Computed values

[r2SCAN] amorphous oxide of Ga and Zn in the atomic ratio 1:2, O atom (bonded to 2 Ga and 1 Zn at 1.85 to 2.00 Å), non-defective cell, melt-quench realization 1 (remark: such values missed their lab check; a learned potential made the glass; the sign means little, as η is near 1): ¹⁷O quadrupolar coupling constant C_Q = -5.49 MHz, EFG asymmetry parameter η = 0.90
[HSE06 on r²SCAN geometries] amorphous In-Ga-Zn oxide (In:Ga:Zn = 5:1:3), O atom (bonded to 2 In and 2 Zn; 3.02 Å from the defect) at an O vacancy holding one H (charge -1; as H on metal; the missing O was bonded to 3 In and 1 Zn; nearest metals In at 1.9 Å, Zn at 2.3 Å, In at 2.3 Å, In at 2.5 Å and In at 3.7 Å) (remark: such values missed their lab check; a learned potential made the glass; it may ionize in a larger cell; metals trap two of the electrons, and in HSE06 such forms are almost never as stable as charge +1): ¹⁷O quadrupolar coupling constant C_Q = 2.05 MHz
[LAK on r²SCAN geometries] amorphous InGaZnO_x (In/Ga/Zn molar ratio 1/3/2), O atom (bonded to 1 In and 2 Ga; 3.71 Å from the defect) at interstitial H (charge -1; as H on metal; nearest metals Zn at 1.6 Å, Ga at 2.2 Å, Zn at 2.7 Å, Ga at 2.9 Å and In at 3.0 Å) (remark: such values missed their lab check; a learned potential made the glass; usually not the lowest form at this charge): ¹⁷O quadrupolar coupling constant C_Q = 5.41 MHz
[HSE06 on r²SCAN geometries] amorphous InGaZnO_x (In/Ga/Zn molar ratio 1/2/1), O atom (bonded to 3 Ga; to 2 Ga and 1 Zn without the defect; 2.80 Å from the defect) at interstitial H (charge -1; as H on metal; nearest metals Zn at 1.5 Å, Ga at 2.1 Å, In at 3.3 Å, Zn at 3.4 Å and Ga at 3.5 Å) (remark: such values missed their lab check; a learned potential made the glass; usually not the lowest form at this charge; includes a lasting rearrangement of the glass): ¹⁷O quadrupolar coupling constant C_Q = 5.30 MHz
[r²SCAN with semicore states] InGaZnO4 (amorphous, quench rate = 270 K/ps), O atom (bonded to 3 In and 1 Ga at 1.98 to 2.25 Å), non-defective cell, melt-quench realization 5 (remark: such values missed their lab check; a learned potential made the glass; the sign means little, as η is near 1): ¹⁷O quadrupolar coupling constant C_Q = 1.05 MHz
[r2SCAN] amorphous oxide of In and Zn in the atomic ratio 1:5, O atom (bonded to 1 In and 3 Zn; 3.32 Å from the defect) at an O vacancy (charge 0; the missing O was bonded to 4 Zn; nearest metals Zn at 1.5 Å, Zn at 1.8 Å, Zn at 2.0 Å, Zn at 2.4 Å and Zn at 3.2 Å) (remark: such values missed their lab check; a learned potential made the glass): ¹⁷O quadrupolar coupling constant C_Q = -2.23 MHz, EFG asymmetry parameter η = 0.41
[r2SCAN] amorphous InGaZnO_x (In/Ga/Zn molar ratio 2/3/1), O atom (bonded to 1 In and 2 Ga; 3.12 Å from the defect) at an O vacancy holding one H (charge +1; as H on metal; the missing O was bonded to 1 In and 2 Ga; nearest metals Ga at 1.8 Å, In at 2.2 Å, Ga at 2.9 Å, Ga at 3.4 Å and Ga at 3.6 Å) (remark: such values missed their lab check; a learned potential made the glass; includes a lasting rearrangement of the glass): ¹⁷O quadrupolar coupling constant C_Q = 6.45 MHz, EFG asymmetry parameter η = 0.41
[LAK on r²SCAN geometries] amorphous InGaZnO_x (In/Ga/Zn molar ratio 3/1/2), O atom (bonded to 3 In and 1 Zn; 3.77 Å from the defect) at an O vacancy (charge +2; the missing O was bonded to 4 In; nearest metals In at 2.0 Å, In at 2.3 Å, In at 2.4 Å, In at 2.4 Å and Ga at 3.3 Å) (remark: such values missed their lab check; a learned potential made the glass; includes a lasting rearrangement of the glass): ¹⁷O quadrupolar coupling constant C_Q = -2.09 MHz
[r2SCAN] amorphous In-Ga-Zn oxide (In:Ga:Zn = 5:1:6), O atom (bonded to 2 In, 1 Ga and 1 Zn at 1.95 to 2.21 Å), defect-free, quenched sample 4 (remark: such values missed their lab check; a learned potential made the glass): ¹⁷O quadrupolar coupling constant C_Q = 0.87 MHz, EFG asymmetry parameter η = 0.40
[r2SCAN] non-crystalline Ga2O3, O atom (bonded to 3 Ga; 3.65 Å from the defect) at an O vacancy (charge 0; the missing O was bonded to 3 Ga; nearest metals Ga at 1.4 Å, Ga at 1.5 Å, Ga at 2.3 Å, Ga at 3.2 Å and Ga at 3.6 Å) (remark: such values missed their lab check; a learned potential made the glass): ¹⁷O quadrupolar coupling constant C_Q = 5.56 MHz, EFG asymmetry parameter η = 0.71
[r2SCAN] amorphous InGaZnO_x (In/Ga/Zn molar ratio 4/1/1), O atom (bonded to 3 In and 1 Ga; 2.88 Å from the defect) at interstitial H (charge -1; as H on metal; nearest metals In at 1.8 Å, In at 2.0 Å, In at 2.9 Å, In at 3.0 Å and Ga at 3.0 Å) (remark: such values missed their lab check; a learned potential made the glass; usually not the lowest form at this charge): ¹⁷O quadrupolar coupling constant C_Q = 2.75 MHz, EFG asymmetry parameter η = 0.87
[LAK on r²SCAN geometries] amorphous oxide of Ga and Zn in the atomic ratio 2:1, O atom (bonded to 1 Ga and 2 Zn; 3.50 Å from the defect) at interstitial H (charge -1; as H on metal; nearest metals Ga at 1.6 Å, Zn at 1.8 Å, Ga at 2.9 Å, Ga at 3.2 Å and Zn at 3.2 Å) (remark: such values missed their lab check; a learned potential made the glass; usually not the lowest form at this charge; includes a lasting rearrangement of the glass): ¹⁷O quadrupolar coupling constant C_Q = 3.40 MHz
[r2SCAN] amorphous oxide of In and Zn in the atomic ratio 1:3, O atom (bonded to 4 Zn; 3.84 Å from the defect) at interstitial H (charge +1; as a hydroxyl; nearest metals Zn at 2.3 Å, In at 2.7 Å, Zn at 2.7 Å, Zn at 2.8 Å and In at 2.8 Å) (remark: such values missed their lab check; a learned potential made the glass): ¹⁷O quadrupolar coupling constant C_Q = 2.30 MHz, EFG asymmetry parameter η = 0.78
[r2SCAN] amorphous InGaZnO_x (In/Ga/Zn molar ratio 3/1/1), O atom (bonded to 3 In and 1 Zn at 1.93 to 2.37 Å), non-defective cell, melt-quench realization 2 (remark: such values missed their lab check; a learned potential made the glass): ¹⁷O quadrupolar coupling constant C_Q = 1.80 MHz, EFG asymmetry parameter η = 0.10
[HSE06 on r²SCAN geometries] amorphous oxide of In and Ga in the atomic ratio 1:1, O atom (bonded to 4 In at 2.14 to 2.27 Å), non-defective cell, melt-quench realization 3 (remark: such values missed their lab check; a learned potential made the glass): ¹⁷O quadrupolar coupling constant C_Q = 2.09 MHz
[HSE06 on r²SCAN geometries] amorphous InGaZnO_x (In/Ga/Zn molar ratio 4/2/3), O atom (bonded to 1 In and 2 Ga; 3.77 Å from the defect) at an O vacancy holding two H (charge +2; as one H on metal and a hydroxyl; the missing O was bonded to 3 In; nearest metals In at 2.0 Å, In at 2.2 Å, In at 2.2 Å, Ga at 3.0 Å and Zn at 3.1 Å) (remark: such values missed their lab check; a learned potential made the glass): ¹⁷O quadrupolar coupling constant C_Q = 4.68 MHz